Computed values

| Crystal | Symmetry | System | Method | Remark | Result |
|---|---|---|---|---|---|
| ordered Hf0.75Zr0.25S2 | P-42m | - | SevenNet-0+D3(BJ) (machine-learned potential) | - | volume 19.9 Å³/atom |
| ZrHf2CP | R3m | - | r²SCAN | - | volume 17.2 Å³/atom |
| TaGe | F-43m | - | r²SCAN | - | density of states within about 0.2 eV of the Fermi level 0.703 states/eV per atom; mean Fermi velocity 4.225 10⁵ m/s |
| Ti2TaBa3O9 | P4/mmm | - | DFT-LDA | doubtful: it includes the strain energy of another functional's geometry | formation energy -3.44 eV/atom |
| NiInO3 | P4mm | in the unit cell of BiNiO3 | GGA-PBE | - | density of states within about 0.2 eV of the Fermi level 0.370 states/eV per atom |
| YGa4InN6 | Cm | - | PET-OMAD-S (machine-learned potential) | - | volume 13.0 Å³/atom |
| Nb2TaNa3O9 | P-3m1 | - | PET-OMat-S (machine-learned potential) | - | volume 12.8 Å³/atom |
| AlIn3Sc2N6 | Pm | uniaxial strain ∥ [100]: -1% | GGA-PBEsol | - | volume 11.4 Å³/atom |
| TiSiO4 | Cmmm | +1.6% biaxial strain in the (010) plane | HSE | - | theoretical band gap 2.60 eV |
| CdMg2O3 | Immm | +3% (001) biaxial strain, out-of-plane dimension fixed | optB88-vdW | - | mean electron effective mass 0.23 m_e |
| ordered PbS0.125Se0.875 | Amm2 | uniaxial strain ∥ [100]: -1% | GFN1-xTB (tight binding) | - | energy relative to the unstrained cell 2.305 meV/atom; uniaxial stress, positive in tension -2.890 GPa |
| Sc2YN3 | P-3m1 | - | DFT-LDA | - | density of states within about 0.2 eV of the Fermi level 0.029 states/eV per atom |
| Zn2Mg2S3Se | P1 | P1 ordered phase, 67% dissimilar pairs | LAK | doubtful: it includes the strain energy of another functional's geometry | formation energy -1.33 eV/atom |
| beta-tridymite silicon(IV) oxide | P6_3/mmc | uniaxial strain ∥ [1-100]: -2% | Tersoff (force field) | - | energy relative to the unstrained cell 1.740 meV/atom; uniaxial stress, positive in tension -1.570 GPa |
| Co5Ir | Amm2 | +2% (100) biaxial strain, out-of-plane dimension fixed | GGA-PBE | - | mean distance to the nearest neighbour 2.528 Å; shortest distance from Co to its first shell of neighbours 2.507 Å; longest distance from Co to its first shell of neighbours 2.694 Å |
| SnZrSe4 | - | atomically thin sheet, in the unit cell of ZrTiSe4 | GGA-PBEsol | - | work function 5.39 eV |